Compound & Symmetry & Theory & Mean Si–neighbor distance (4 nearest neighbors) [Å] & Mean C–neighbor distance (4 nearest neighbors) [Å] \\
\hline
SnGeSiC7 & Cm & DFT (r2SCAN) & 1.887 & 1.799 \\